Calculated properties

the surface reaction CH2CC* + O* ⟶ CHCC* + OH* on the Ru(10-15) slab was studied in harmonic transition-state theory on RPBE//rev-vdW-DF2 (remark: a much lower path may exist), where its log10 k_fwd (s⁻¹ per site, unit coverages) at 200 °C equals -7.2, its log10 k_fwd (s⁻¹ per site, unit coverages) at 300 °C equals -3.7, its log10 k_fwd (s⁻¹ per site, unit coverages) at 400 °C equals -1.1 and its log10 of the site-normalized backward rate constant in s⁻¹ at unit coverages, 300 °C equals 0.3.
An ordered alloy with As on 1 of 8 Si sites in Si (Fd-3m, no. 227) (cell formula Si7As, SG P-43m, charge 0, shear plane (111), shear direction [11-2], other σ_ij = 0) was studied in r²SCAN, where its true stress in shear at 21% strain equals 4.30 GPa, its true stress in shear at 24.5% strain equals 5.23 GPa, its true stress in shear at 28% strain equals 6.19 GPa, its true stress in shear at 31.5% strain equals 7.08 GPa, its true stress in shear at 35% strain equals 7.66 GPa and its true stress in shear at 38.5% strain equals 7.85 GPa.
Si-terminated Mo3Si(110) with an adsorbed I atom was studied in optB88-vdW//rev-vdW-DF2 (remark: the same calculation in rev-vdW-DF2 missed its lab check), where its E_ad (negative = bound) equals -2.55 eV and its formation energy w.r.t. HI(g) + H2(g) equals -1.47 eV.
An O atom (bonded to 1 In, 1 Ga and 2 Zn; 3.44 Å from the defect) at an O vacancy (charge 0; the missing O was bonded to 3 In and 1 Ga; nearest metals In at 1.8 Å, In at 2.0 Å, In at 2.2 Å, Ga at 2.4 Å and Ga at 3.3 Å) in amorphous InGaZnO4 was studied in r²SCAN (remark: not checked against measurements; a learned potential made the glass; with the core hole its sign may differ), where its O 1s XPS binding energy shift (initial-state approximation) referenced to the mean of all O sites in the defect-free film equals 0.17 eV and its initial-state ΔBE(O 1s) vs. the same atom without the defect equals -0.06 eV.
Within r²SCAN+rVV10 with HSE06 band edges, silicon incorporated on the arsenic sublattice in monoclinic As2Se3 (at the 4e position coordinated by 3 Se atoms, mean bond length 2.42 Å, using elemental reservoirs) (remark: not checked against measurements) is found to have a formation energy with the Fermi level at midgap of 0.23 eV and a preferred defect charge q with the electron chemical potential at mid-gap of 1 e.
Interstitial chlorine in gallium antimonide GaSb was studied in r²SCAN+rVV10 with HSE06 band edges (remark: an unsure finite-size correction; a lower state may be missing; not converged with the cell's size; spin-orbit coupling matters here, and is left out), where its (1-/1+) CTL above the VBM equals 0.47 eV and its (1-/1+) CTL below the CBM equals 0.41 eV.
Mo2/Cu(100) (lowest-energy isomer identified, without surface reaction) was studied in GGA-PBEsol (remark: the same calculation in r2SCAN+rVV10 missed its lab check), where its energy gain per atom on clustering of isolated adatoms (positive if clustering is favourable) equals 1.68 eV, its ΔE for detaching one adatom to infinite separation on the surface equals 3.37 eV, its E_f/atom, referenced to the bulk metal equals 2.28 eV and its average binding energy per atom of the supported cluster, free-atom reference (positive = bound) equals 4.84 eV.
tetragonal P42/nmc ZrO2 co-doped with Sc on 3.12% of cation sites and Cl on 1.56% of anion sites (zero pressure, one Zr31ScO63Cl SQS) was studied in HSE (remark: the same calculation in r2SCAN+rVV10 missed its lab check; the tetragonal cell is distorted, and is tetragonal only on average; functionals disagree widely), where its mean static dielectric constant at fixed strain equals 27.8, its smallest principal component of the clamped static dielectric tensor equals 17.6, its intermediate principal clamped static permittivity ε^S equals 32.1 and its largest principal static relative permittivity ε^S equals 33.8.
a MgO/BeO superlattice (rock salt, (111) orientation) (1 and 1 cation planes in turn, stress-free, space group R32) was studied in GGA-PBEsol (remark: not checked against measurements; the rock-salt cell is probably only metastable; the structure is a saddle, not a minimum; a negative frequency is imaginary), where its min. optical phonon freq. at Γ (16 atoms/cell, no NAC) equals -260 cm⁻¹ and its highest zone-centre optical phonon frequency in the 16-atom cell without LO-TO splitting equals 829 cm⁻¹.
the O-site N dopant in amorphous InGaZnO (In/Ga/Zn = 3/2/1) (fourfold O site in the pristine host, with Ga at 1.97 Å and In at 2.12, 2.19 and 2.22 Å) was studied in HISS (remark: a learned potential made the glass; not checked against measurements, and a related check on crystals missed; a single hole may be bound too weakly; one site in one model), where its (0/1+) CTL below the CBM equals 1.57 eV, its (1-/0) CTL below the CBM equals 0.92 eV, its (0/1+) CTL above the VBM equals 1.78 eV and its (1-/0) CTL above the VBM equals 2.44 eV.
an unsupported (101) nanosheet comprising 5 cationic layers of t-ZrO2 (P42/nmc) (indexed with a = 3.6 Å, b = 3.6 Å, c = 5.2 Å, coverage of 4 H2O per 45 Å² on each surface) was studied in one-shot HSE06 on r²SCAN+rVV10 orbitals and geometries (remark: not checked against measurements; sensitive to the arrangement of H), where its IP − IP_bare (each from the bulk valence band edge and averaged over both faces) equals -1.71 eV.
Within HSE06//r²SCAN+rVV10, the removal of one surface atom as H2O(g) on hydroxylated α-cristobalite SiO2(101) with 4.9 single silanols per nm², after adsorption of 0.6 HCl per nm² (1.63 nm² supercell) (remark: not checked against measurements; an upper bound) is found to have a minimum removal energy over the sites sampled, any ligands coming from the surface of 0.52 eV.